m-ZrO2, lanthanum replacing zirconium (La_Zr), charge 0, spin 1/2, about C1 symmetry, nucleus: Zr with 7 O at 2.03 to 2.33 Å, 3.93 Å from the atom with the most spin / HSE06 (remark: a lower, rearranged state exists; the isotropic part is numerically unsure by about 3 MHz; the isotropic part lacks core polarization) / ⁹¹Zr principal hyperfine coupling constant of smallest magnitude -2.36 MHz / zirconium-91 principal hyperfine coupling (intermediate in magnitude) -2.46 MHz / zirconium-91 principal hyperfine coupling (largest in magnitude) -13.6 MHz
monoclinic ZrHfO4 [Pc, no. 7], carbon–vacancy complex (C_O–Va_O), polar orthorhombic phase, Hf and Zr in alternate (001) planes, charge -1, spin 1/2, on the O site with 1 Hf and 2 Zr at a mean 2.11 Å and the O site with 2 Hf and 2 Zr at a mean 2.19 Å, about C1 symmetry, nucleus: Zr with 6 O at 2.11 to 2.23 Å, with the most spin / HSE06 (remark: this charge is never the stable one; the isotropic part is numerically unsure by about 3 MHz; the isotropic part lacks core polarization) / ⁹¹Zr principal hyperfine coupling constant of smallest magnitude -146 MHz / zirconium-91 principal hyperfine coupling (intermediate in magnitude) -150 MHz / zirconium-91 principal hyperfine coupling (largest in magnitude) -201 MHz